Simulation summary

Sc6Ni8Ir8Si7 [Fm-3m] by r2SCAN meta-GGA -> density ρ 10.27 g/cm³, energy relative to competing phases 15 meV per atom, DOS(EF) 0.47 per eV per atom
AgFe4F14 [P-1] by r2SCAN+U -> density ρ 3.88 g/cm³, energy relative to competing phases 23 meV per atom
ScSiBi₄ [C2/m] by r2SCAN+rVV10 -> density ρ 8.39 g/cm³, energy relative to competing phases 62 meV per atom, E_coh per atom 3.44 eV atom⁻¹, DOS(EF) 0.29 per eV per atom
K₃Ir₂O₆F₃ [R-3c] by r2SCAN meta-GGA -> density ρ 5.03 g/cm³, E_coh per atom 4.07 eV atom⁻¹
Mg₅Nb₃O₁₂ [R3c] by GGA-PBEsol -> density ρ 4.53 g/cm³, energy relative to competing phases 55 meV per atom, DOS(EF) 0.14 per eV per atom
Bi₂Mg₂O₅ [Cmce], NSP calculation by r2SCAN+U+rVV10 -> density ρ 7.11 g/cm³
NaNi₄O₈ [C2/m] by r2SCAN meta-GGA -> density ρ 4.18 g/cm³, energy relative to competing phases 2 meV per atom, E_coh per atom 4.37 eV atom⁻¹
BiIn3Te6 [P3m1] by r2SCAN+rVV10 -> density ρ 6.36 g/cm³, energy relative to competing phases 22 meV per atom, E_coh per atom 2.91 eV atom⁻¹
MnIr₄Ga₃ [R-3m] by r2SCAN meta-GGA -> density ρ 15.47 g/cm³, E_coh per atom 5.53 eV atom⁻¹, DOS(EF) 0.176 per eV per atom
CuCoSc2O5 [P3m1] by r2SCAN+U -> density ρ 4.60 g/cm³, energy relative to competing phases 117 meV per atom
Cs₂Ag₃HfF₁₂ [C2] by r2SCAN meta-GGA -> density ρ 4.72 g/cm³, energy relative to competing phases 36 meV per atom, E_coh per atom 3.98 eV atom⁻¹
Li2IrTeSe5 [P-1] by r2SCAN meta-GGA -> density ρ 5.98 g/cm³, energy relative to competing phases 55 meV per atom, E_coh per atom 3.38 eV atom⁻¹, DOS(EF) 0.17 per eV per atom
CoHf₂O₅ [Cmc2₁] by r2SCAN+U -> density ρ 7.69 g/cm³, energy relative to competing phases 59 meV per atom
BaNi3Se4 [P21/m] by r2SCAN meta-GGA -> density ρ 5.24 g/cm³, energy relative to competing phases 81 meV per atom, E_coh per atom 4.04 eV atom⁻¹
NiAgZnBi₂ [P1] by r2SCAN+rVV10 -> density ρ 9.55 g/cm³, energy relative to competing phases 56 meV per atom, E_coh per atom 3.02 eV atom⁻¹, DOS(EF) 0.26 per eV per atom
AgAu₆Zn₂Al [P2₁] by r2SCAN+rVV10 -> density ρ 14.68 g/cm³, energy relative to competing phases 38 meV per atom, E_coh per atom 3.49 eV atom⁻¹, DOS(EF) 0.24 per eV per atom